Computed values

| Crystal | Symmetry | Case | Theory | Remark | Result |
|---|---|---|---|---|---|
| bimolecular surface reaction of Zn(C2H5) and WF6 adsorbates to Zn(C2H5)F and WF5 adsorbates on the (110) face of tungsten | - | - | rev-vdW-DF2 | this method puts whole depositions too far uphill; an adsorbed state has a lower form, perhaps behind a barrier; an adsorbate has partly split | ΔrE for separately adsorbed species -1.81 eV |
| C adlayer on the Al-terminated Al3Ti(110) surface | - | surface cell area 1.4 nm² | rev-vdW-DF2 | the surface itself rearranges; lies above a mixture of thinner and denser layers in rev-vdW-DF2 | Φ(θ = 2.1 nm⁻²) 4.11 eV; Φ(θ = 4.3 nm⁻²) 4.10 eV; mean Bader partial charge summed over each adsorbate, at 4.3 adsorbates per square nanometer -2.66 e |
| indium gallium zinc oxide (InGaZnO4) | P2/m | vacant indium site (Vac_In), Ga and Zn ordered in rows, charge -1, spin 1, on the In site with 6 O at a mean 2.19 Å, about C2h symmetry, nucleus: Ga with 5 O at 1.86 to 2.21 Å, 3.97 Å from the atom with the most spin, mean of 4 alike | HSE06 | this charge is never the stable one; the isotropic part lacks core polarization | isotropic hyperfine parameter a(⁶⁹Ga) -1.84 MHz; ⁶⁹Ga anisotropic hyperfine parameter b (A∥ = a + 2b) 0.15 MHz |
| Ti2AlN | P63/mmc | vacancy-mediated molybdenum diffusion, substituting for Al, as a complex with a vacant Al site | optB86b-vdW on r²SCAN geometries | the same calculation in r2SCAN missed its lab check | activation energy for diffusion with a frozen-in vacancy concentration 0.85 eV |
| amorphous Ga2O3 | - | O atom (bonded to 3 Ga at 1.81 to 1.88 Å), defect-free, melt-quenched sample 2 | HSE06 on r²SCAN geometries | such values missed their lab check; a learned potential made the glass | ¹⁷O C_Q 5.31 MHz |
| 4H-carborundum | P63mc | phosphorus-vacancy pair (P_Si–Vac_Si), 4H polytype, charge -1, spin 1, on the hexagonal site of Si and the quasi-cubic site of Si, about Cs symmetry, nucleus: Si with 4 C at 1.82 to 1.90 Å, 1.82 Å from the atom with the most spin, mean of 2 alike | PBEsol on HSE06 geometries | the isotropic part lacks core polarization | ²⁹Si isotropic hyperfine coupling constant 10.7 MHz; ²⁹Si anisotropic hyperfine parameter b (with A∥ = a + 2b) 0.05 MHz |
| bare Ru(0001) | - | reaction HfCpCl3 → C5H4Cl3Hf* + H* (by C-H scission; HfCpCl3 = trichloro(cyclopentadienyl)hafnium) at a full inhibitor layer of acetic acid (bound by AcOH → C2H3O2* + ½ H2; 7.6 per nm²), 1.57 nm² cell | r²SCAN+rVV10 | not checked against measurements; a surface atom is drawn up, over an unknown barrier; from a constrained structure, not a true saddle; the inhibitors move aside, over an unknown barrier | TS energy relative to separated reactants 6.08 eV; activation energy from the adsorbed state 6.54 eV; ΔE‡ shift of the TS level by the inhibitor (inhibited − uninhibited, best site on each) 8.60 eV |
| magnesium at the coincidence-lattice interface of copper (111) with the nitrogen-terminated (111) face of TiN | - | 1 solute per 0.66 nm², 4:3 surface unit cell match, twist angle 30°, TiN strain -2.4% and -2.4% | r²SCAN | not checked against measurements; an idealized interface, with no sites tried inside the TiN; the two sides sheared, so it depends on the coverage | free-surface segregation energy of a solute from a substitutional site in bulk Cu to the Cu fracture surface (negative if bound) -0.59 eV |
| Rh(111) bearing 6.0 terrace Cl per nm² | - | etch step *RhCl + *Cl → RhCl2(g) (the Rh is an adatom, and takes Cl from the terrace), 0.99 nm² surface cell | r²SCAN+rVV10 | not checked against measurements; another form of the site takes a further ligand with no barrier; other bonds change too; r2SCAN+rVV10's magnetism here may be an artefact | barrier height measured from the initial state of the reaction path 0.86 eV |
| a shorted capacitor of polar (Pca21) Hf0.5Zr0.5O2 (001) between Zr-ended ZrN(111) electrodes | - | 8 cation planes thick, ordered alloy, rock-salt ZrN strained to fit the film, abrupt single-domain model, polarization counted from cubic fluorite | PBEsol on r²SCAN+rVV10 geometries | the same calculation in HSE06 missed its lab check; the electrode is strained by up to 6.7%; a band edge is near the Fermi level in r2SCAN+rVV10, so carriers may spill into the film | electron injection barrier at the electrode from which the polarization points away 0.73 eV; n-type Schottky barrier with polarisation pointing towards the interface 0.19 eV; hole barrier height for polarization directed away from the interface 3.29 eV; hole SBH at the interface on the head side of the polarization vector 3.83 eV |
| the aqueous cleavage of the Ge-O bond of Ge(OH)F2-OGe(OH)3 (a cluster model of GeO2) by acid hydrolysis with H3O⁺ | - | 3 further explicit waters, etchant at 1 mol/L, associative path | ωB97M-V/SMD//B3LYP-D4 | this method missed its lab check; probably too high, as the hydronium must stay beside the bond | in vacuo electronic energy contribution to the free energy of activation at 25 °C 65.3 kJ/mol; implicit-solvent correction to the activation free energy at 25 °C -102.7 kJ/mol; ZPE part of the Gibbs barrier (25 °C) 21.1 kJ/mol; thermal enthalpy term ΔH‡_therm of the Gibbs energy of activation at 25 °C -8.8 kJ/mol; entropic contribution (−TΔS‡) to the Gibbs free energy of activation at 25 °C 77.5 kJ/mol |
| bare bixbyite In2O3(111) | - | Si atom (in C3H9Si; bonded to 3 C, and to O of the surface) of reacted SiMe3Cl (split into C3H9Si (on O) and Cl (on In)), coverage 0.56 per nm² | r²SCAN ΔSCF on r²SCAN+rVV10 geometries | not checked against measurements; other products may be lower | shift of the silicon 2p3/2 binding energy from that of silicon bonded to 3 C and one Cl in trimethylsilyl chloride vapour -1.42 eV; initial-state part of the Si 2p3/2 shift (relative to Si bonded to 3 C and Cl in gaseous SiMe3Cl) -0.39 eV; final-state (screening) part of the Si 2p3/2 shift (relative to Si bonded to 3 C and Cl in gaseous SiMe3Cl) -1.03 eV |
| F migration along a Σ3 [1-10](111) symmetric tilt boundary of bcc-Mo | - | - | PBEsol | the same calculation in r2SCAN missed its lab check | energy difference between substitutional F and the most stable state of F there 0.30 eV; relative energy of interstitial F, referenced to the most stable F state there 0.00 eV |
| gaseous ZnH(NH2) | - | name: amidohydridozinc | ωB97M-V//ωB97X-D3(BJ) | not checked against measurements | vertical ionization potential 9.25 eV; AIE 8.95 eV |
| the gas-phase reaction AsMe2F → AsMe2 + F | - | - | PBE0-D3(BJ) | - | bond strength as the dissociation enthalpy at T = 298 K 441.0 kJ/mol; ΔS_rxn at 298 K and 1 bar 136 J/(mol K) |
| amorphous mixed oxide of indium, gallium and zinc in the atomic proportions 3:1:2 | - | O atom (bonded to 2 In and 2 Zn; 3.40 Å from the defect) at interstitial H (charge -1; as H on metal; nearest metals In at 1.8 Å, In at 2.0 Å, In at 2.8 Å, In at 3.0 Å and In at 3.4 Å) | LAK on r²SCAN geometries | such values missed their lab check; a learned potential made the glass; usually not the lowest form at this charge; includes a lasting rearrangement of the glass | ¹⁷O C_Q 2.74 MHz |